{"formula": "AlFeO₄", "sg": "#14", "xc": "DFT (PBEsol)", "remark": "not the ground state", "volumetric mass density [g/cm^3]": 4.558, "mean nearest-neighbour distance [angstrom]": 1.823, "lattice parameter a [angstrom]": 5.210, "b [angstrom]": 4.353, "unit cell dimension c [angstrom]": 5.202, "lattice parameter β (conventional cell) [deg]": 114.9}
{"formula": "NaScO₂", "sg": "#166", "xc": "HSE06 hybrid DFT", "volumetric mass density [g/cm^3]": 2.925, "mean nearest-neighbour distance [angstrom]": 2.111, "lattice parameter a [angstrom]": 3.221, "unit cell dimension c [angstrom]": 18.94, "average distance from Na to its 2 nearest neighbors [angstrom]": 2.102}
{"formula": "ordered In₀.₇₅Al₀.₂₅P₀.₅Sb₀.₅", "sg": "#156", "xc": "DFT (PBEsol)", "volumetric mass density [g/cm^3]": 4.939, "mean nearest-neighbour distance [angstrom]": 2.555, "lattice parameter a [angstrom]": 4.304, "unit cell dimension c [angstrom]": 14.19, "mean bond length between the In site and its 4 nearest neighbours [angstrom]": 2.668}
{"formula": "Ga₃La₄Si₅", "sg": "#8", "xc": "r2SCAN meta-GGA", "volumetric mass density [g/cm^3]": 5.591, "mean nearest-neighbour distance [angstrom]": 2.649, "lattice parameter a [angstrom]": 9.040, "b [angstrom]": 8.308, "unit cell dimension c [angstrom]": 8.464, "lattice parameter β (conventional cell) [deg]": 122.2}